{"compound": "trigonal Al2 As1 Ga1 N2", "space_group": "P3m1", "method": "PET-OMat-S (machine-learned potential)", "lowest zone-center optical phonon frequency (negative if imaginary) [1/cm]": -30.77}
{"compound": "trigonal C1 Hf2 N4", "space_group": "P-3m1", "system": "+2% uniaxial strain along [0001], other dimensions held", "method": "HSE06", "mean nearest-neighbor separation [Å]": 1.713, "shortest C–X distance (X in the first shell) [Å]": 1.227, "largest C–ligand distance in the first coordination shell [Å]": 1.227}
{"compound": "trigonal Sb2 Se1 Y3", "space_group": "P-3m1", "method": "PBEsol", "ρλ figure of merit for basal-plane transport [10⁻¹⁶ Ω m²]": 22.79, "ρλ figure of merit for c-axis transport [10⁻¹⁶ Ω m²]": 39.64, "isotropic Poisson ratio (VRH)": 0.253, "longitudinal wave speed c_L in a polycrystal [km s⁻¹]": 4.553, "S-wave velocity of the polycrystalline material [km s⁻¹]": 2.618, "Debye temperature from elastic wave velocities [K]": 289.4}
{"compound": "tetragonal Se1 Si1 Y2", "space_group": "P4/mmm", "method": "LDA", "mean atomic volume [Å^3/atom]": 23}
{"compound": "cubic Ba1 Hg1 Na1 Sb1", "space_group": "F-43m", "method": "PET-OMAD-S (machine-learned potential)", "incompressibility [GPa]": 28}
{"compound": "orthorhombic C1 Ge2 Si1 Sn4", "space_group": "Amm2", "method": "HSE06", "remark": "doubtful: the cell and its end members may not have kept one structure", "enthalpy of mixing ΔH_mix from the Amm2 end members Ge2Si5C and Ge2Sn5C [meV/atom]": 9.779}
{"compound": "rhombohedral In1 Sb2 Sc1 Se6", "space_group": "R3m", "method": "LAK", "remark": "doubtful: it includes the strain energy of another functional's geometry", "ΔE_f [eV atom⁻¹]": -0.7}
{"compound": "tetragonal Mo2 V1", "space_group": "I4/mmm", "method": "PBEsol", "mean atomic volume [Å^3/atom]": 14}